the reaction HCOOH* → HCO* + OH* on Mo(110) precovered with 1.7 C6H6 per nm² (1.75 nm² cell) was studied in RPBE//rev-vdW-DF2, where its activation barrier from the adsorbed reactant equals 0.20 eV and its reverse activation barrier from the separately adsorbed products equals 1.41 eV.
Within hybrid DFT (HSE06), carbon interstitial near the interface of nitrided SiO2 on polar 4H-SiC surfaces (2.2 Å into the amorphous SiO2 from interface 2, the C face, (000-1), of 4H-SiC against nitrided SiO2, bonded to 1 O + 1 Si at charge +2, bonded to 1 O + 2 Si at charge -2) (remark: one site in one model) is found to have a net spin moment (charge state 0) of 0.00 μB, a length of the C atom's shortest bond, to O (charge state 0) of 1.211 Å and an intrinsic atomic orbital (IAO) charge of the C atom (charge state 0) of -0.19 e.